DFT results

| Compound | Space group | Case | Functional | Remark | ΔE_sub [eV] |
|---|---|---|---|---|---|
| Y2PdNiBi2 | R3m | Co substituting for Ni, 1 in 4 | MACE-MPA-0+D3(BJ) (machine-learned potential) | - | 0.7 |
| Ga3AlN4 | P3m1 | As substituting for N (site 3 of 4), 1 in 16 | DFT (LDA) | doubtful: it includes the strain energy of another functional's geometry | 4.0 |
| PbFBr | P4/nmm | Cl substituting for Br, 1 in 8 | DFT-PBE | doubtful: it includes the strain energy of another functional's geometry | -0.3 |
| GaP | I-4m2 | Ge substituting for P, under +2.4% of biaxial strain in the (001) plane, 1 in 16 | PET-OMat-S (machine-learned potential) | - | 1.4 |
| GeBi2Te4 | R-3m | Sb replacing Te (SbTe) (6-fold site), 1 of 16 replaced | r2SCAN+rVV10 | doubtful: it includes the strain energy of another functional's geometry | 1.1 |
| Cd2SSe | P3m1 | Sb replacing S (SbS), 1 of 9 replaced | DFT-PBE | - | 2.3 |
| CdO | Fm-3m | N substituting for O, 1 in 16 | SevenNet-l3i5 (machine-learned potential) | - | 4.0 |
| face-centered cubic ruthenium | - | Zn at a substitutional site (ZnRu), 1 of 27 replaced | DFT-PBE | - | 0.0 |
| rock-salt TiN | Fm-3m | C substituting for N, 1 in 16 | DFT (r2SCAN) | - | 1.5 |
| Zr2TiSnN4Cl4 | Fmm2 | Sb replacing Zr (SbZr), 1 of 6 replaced | vdW-DF-C09 | doubtful: it includes the strain energy of another functional's geometry | 6.3 |
| GeSi2C2Sn | P3m1 | In replacing Si (InSi) (site 2 of 4), 1 of 12 replaced | DFT-PBE | doubtful: it includes the strain energy of another functional's geometry | 1.6 |
| Ga2AlAsSb2 | P2_1 | In replacing Ga (InGa) (next to 4 Sb), 1 of 8 replaced | rSCAN | doubtful: it includes the strain energy of another functional's geometry | 0.2 |
| ThPdSn | F-43m | Zr substituting for Th, 1 in 8 | DFT (LDA) | doubtful: it includes the strain energy of another functional's geometry | 0.5 |
| PbZnS2 | R3m | As replacing S (AsS) (3-fold site), 1 of 14 replaced | r2SCAN+rVV10 | - | 2.3 |
| MoSSe | P-6m2 | Al replacing Mo (AlMo) (next to 6 S), 1 of 8 replaced | optB88-vdW | doubtful: it includes the strain energy of another functional's geometry | 2.6 |
| InGaP2 | P3m1 | Mg replacing In (MgIn) (site 1 of 2), 1 of 8 replaced | MACE-MPA-0 (machine-learned potential) | - | -0.7 |